Crystal, Case, Theory, Remark, Impurity segregation energy at the most favourable site with respect to a substitutional lattice site in bulk TiSi2 (negative = exothermic) [eV]
Sn_Si at the (113) twin boundary in C54 TiSi2, "one solute atom per 0.72 nm², with a the shortest axis and c the longest", RPBE, not checked against measurements, -1.02